Task: estimate the PBE result for In3SrNaP4 (P-43m).
Answer: lattice parameter a 6.345 Å, theoretical density 3.763 g/cm3 and mean NN distance 2.682 Å

Q: What does vdW-DF2 give for NbRuBa2O6 (P4/mmm)?
A: The net magnetization is 0.1 μB per atom.